DFT results

| compound | system | functional | remark | hydrogen binding energy with respect to interstitial H 4.1 Å into amorphous SiO₂ (positive = bound), Fermi level at the valence-band maximum of amorphous InGaZnO₄ [eV] | binding energy versus interstitial H 4.1 Å into amorphous SiO₂, positive if bound, n-type limit with EF at the a-InGaZnO₄ CBM [eV] |
|---|---|---|---|---|---|
| O-deficient site (V_O) with added H close to the a-SiO₂/a-InGaZnO₄ interface | 0.7 Å from interface 2 on the amorphous InGaZnO₄ side | HSE06 | one site in one model; a lower structure may be missing; the passivant doesn't stay bonded at the defect; includes a wider rearrangement of the stack; its depth differs with its charge; not checked against measurements | 0.69 | 0.69 |